Simulation summary

Q: What does r2SCAN+rVV10 give for SnGaON (space group Pca2₁) (evaluated at temperature T = 300 K)?
A: The cubic force at classical thermal amplitudes (% of harmonic) is 16, the percent of heat-carrying phonon scattering due to four-phonon processes is 3 and the percentage of lattice thermal conductivity from wave-like tunnelling is 0.00.

Q: What does DFT-r2SCAN give for CdBaP₂O₇ (space group P-1)?
A: The highest LO frequency of the IR-active modes is 1226 cm-1.

When InP (F-43m) is measured, the zone-centre LO phonon is 345 cm⁻¹ (zincblende).
Task: estimate the r2SCAN+rVV10 and r2SCAN result for InP.
Answer: band center of the strongest IR absorption 300 cm-1, band strength A of the most intense IR absorption 788 km/mol, combined IR intensity of all vibrational modes 788 km/mol and highest LO frequency of the IR-active modes 342 cm-1

Q: What does DFT-r2SCAN give for BaCu2O4 (space group I41/a) (at 600 K)?
A: The cubic force at classical thermal amplitudes (% of harmonic) is 23, the percent of heat-carrying phonon scattering due to four-phonon processes is 9 and the percentage of lattice thermal conductivity from wave-like tunnelling is 12.